Simulation summary

Y2Ge (space group Amm2, No. 38) was studied in r²SCAN, where its max. atomic moment equals 0.19 Bohr magnetons, its magnetization equals 0.08 T, its abs((N_↑ − N_↓)/(N_↑ + N_↓)) at EF equals 19 % and its energetic preference for ferromagnetism over the lowest-lying alternative ordering equals 22 meV per magnetic atom.

Within r2SCAN+U, MgNi2GeO5 (space group C2/m, No. 12) is found to have a magnetization M of 0.0 Bohr magnetons per atom.

Within r2SCAN+rVV10, Mo2SiO7 (space group C2, No. 5) is found to have a V/N of 12 A^3/atom.

Within r²SCAN, bismuth indate (space group Pnma, No. 62) (spin-unpolarized) is found to have a theoretical E_gap of 3.0 eV.

Within r2SCAN+rVV10, Mg3O2Se (space group P63/mcm) is found to have a heat of formation of -2.2 eV atom⁻¹.

Cs10Rb2TiPb5Sn3S4 (space group P-1) was studied in r2SCAN+rVV10, where its ρ_calc equals 4.78 g/cc, its formation energy ΔEcp relative to the most competing phases equals 21 meV/atom and its cohesive energy per atom equals 2.92 eV atom⁻¹.

Tl5PbSi3 (space group Cmce, No. 64) was studied in r²SCAN, where its V/N equals 27 A^3/atom.

The (110) surface of LiCo2Si (space group Fm-3m) (no spin) was studied in r²SCAN, where its γ_surf equals 2.3 J/m2.

As measured, Mg0.5AlB14 (alloy, MgAlB14 type, orthorhombic, Imma) has a density of 2.6 g/cm³. MgAl2B28 (space group P1) was studied in r²SCAN, where its ρ_calc equals 2.61 g/cc, its formation energy ΔEcp relative to the most competing phases equals -44 meV/atom and its cohesive energy per atom equals 5.99 eV atom⁻¹.

Within r²SCAN, the (113) yttrium dioxymonocyanamide surface (space group Fmmm, No. 69) is found to have a γ_surf of 0.7 J/m2.

LuGaO (space group Cmcm, No. 63) was studied in r²SCAN, where its theoretical E_gap equals 0.0 eV.

BaLaV4As4 (space group P4/mmm) was studied in r²SCAN, where its V/N equals 21 A^3/atom.

ZrReSi (space group P-62m, No. 189) was studied in r²SCAN, where its bulk modulus B0 equals 221 GPa.

When GeS2 (phase not stated) is measured, the density is 3.01 g/cm³ and the cohesive energy is 3.63 eV per atom (heats of formation). Within r2SCAN+rVV10, GeS2 (space group I-4) is found to have a ρ_calc of 2.29 g/cc, a formation energy ΔEcp relative to the most competing phases of 47 meV/atom and a cohesive energy per atom of 3.76 eV atom⁻¹.

MnHf2S4 (space group Fd-3m, No. 227) was studied in r²SCAN, where its magnetization M equals 0.6 Bohr magnetons per atom.

Li3MnBiTe (space group R-3m, No. 166) was studied in r2SCAN+rVV10, where its stabilisation energy of the lowest-energy order found (collinear or non-collinear) with respect to the candidate's own magnetic order equals 8.2 meV per magnetic atom, its frozen-geometry noncollinear (NCL) energy gain equals 8.0 meV per magnetic atom, its angle between the nearest non-collinear spins equals 120 deg, its stabilisation energy of non-collinear magnetic order with respect to the lowest-energy collinear order equals 7.7 meV per magnetic atom, its stabilisation energy of non-coplanar magnetic order with respect to the lowest-energy planar or collinear order equals 0.0 meV per magnetic atom and its ΔE = E(FM) − E(lowest order, noncollinear included) equals 78 meV per magnetic atom.